Formula & Space group & System & Method & Result & expt. \\
\hline
AlBNP & P3m1, no. 156 & - & DFT-PBE & mean atomic volume 11.6 Å³ per atom & - \\
In$_{2}$Ga$_{4}$AsSb$_{5}$ & Pm, no. 6 & V$_{\mathrm{Ga}}^{0}$ center (site 3 of 4), 24-atom cell, from the pure elements & SevenNet-0 (machine-learned potential) & defect formation enthalpy ΔH$_{f}$ 1.36 eV & - \\
MgSiO$_{3}$ ilmenite (0001) surface & - & 13.7 Å film & RPBE+D3 & calculated direct band gap 3.877 eV & bulk MgSiO3 (enstatite, Pbca): band gap = 8.8 eV (300 K, normal-incidence specular reflectance) \\
alpha-quartz SiO2 & P3221 & (0001) surface, 7.3 Å film & PBEsol+D3(BJ) & VBM depth below vacuum 8.43 eV & SiO2 (amorphous): ionisation energy = 9.4 eV \\